First-principles data

Compound & Symmetry & Case & Method & Remark & Hf-177 isotropic HFCC [MHz] & Dipolar ¹⁷⁷Hf hyperfine coupling constant T (A∥ = a_iso + 2T) [MHz] \\
\hline
monoclinic HfO2 & P21/c & interstitial Mo, charge -1, spin 1/2, about C1 symmetry, nucleus: Hf with 7 O at 2.04 to 2.25 Å, 5.28 Å from the atom with the most spin & HSE06 hybrid DFT & hardly checked against measurements for such a metal; the isotropic part lacks core polarization & 6.00 & 0.64 \\